Computed values

CH₃O on CO-precovered Mo(110) (7.1 CO/nm²), A = 1.12 nm² by rev-vdW-DF2 => minimum bond length from adsorbed-species oxygen to surface molybdenum 2.11 angstrom, length of the longest C-H bond within the adsorbed species 1.10 angstrom, intra-adsorbate C–O bond length 1.47 angstrom